DFT results

HfWO5 (Pmn2_1, orthorhombic), -1.5% uniaxial strain along [001], other dimensions held by r2SCAN meta-GGA (remark: doubtful) -> hole mass (harmonic mean over directions) 1.676 m_e
BaAg2SnS4 (I222), +2.25% shear strain between [100] and [010] by DFT (PBE) -> hole mass (harmonic mean over directions) 0.458 m_e, energy relative to the unstrained cell 0.610 meV/atom, shear stress 0.329 GPa
Ge3SiO8 (R-3, rhombohedral), -1.6% uniaxial strain along [1-100] by PBE+D3 -> hole mass (harmonic mean over directions) 0.828 m_e
Pb4NF4Cl (Cm, monoclinic) by DFT-LDA (remark: doubtful) -> hole mass (harmonic mean over directions) 3.228 m_e
Mg3Al2N4 (C2/c, monoclinic), +1.2% uniaxial strain along [100] by DFT (PBEsol) (remark: doubtful) -> hole mass (harmonic mean over directions) 0.755 m_e
Cd2ZnS3 (C2, monoclinic) by DFT (PBE) -> hole mass (harmonic mean over directions) 0.335 m_e
TiSn3O8 (I-42m, tetragonal) by PW91 -> hole mass (harmonic mean over directions) 2.109 m_e
PbMgFeH6 (F-43m), at 12 GPa by revPBE (remark: doubtful) -> hole mass (harmonic mean over directions) 2.309 m_e
Cd4SnSiO8 (F-43m) by r2SCAN meta-GGA (remark: doubtful) -> hole mass (harmonic mean over directions) 1.346 m_e
dirhodium trioxide (R-3c, rhombohedral), +3% biaxial strain in the (0001) plane by DFT (PBE) (remark: doubtful: the gap is so narrow that the bands may be inverted) -> hole mass (harmonic mean over directions) 1.975 m_e
SnPtS4, atomically thin sheet, +2% uniaxial strain along a shortest lattice vector by DFT-LDA -> hole mass (harmonic mean over directions) 0.479 m_e
Ca2Br3Cl (Pm, monoclinic), +1.2% uniaxial strain along [001] by revTPSS (remark: doubtful) -> hole mass (harmonic mean over directions) 1.637 m_e